Simulation summary

At the WC level, trigonal GaIn2N4Sc (space group P3m1) ((0001) in-plane biaxial strain of +2.4%) shows an electron band mass of 0.13 m0.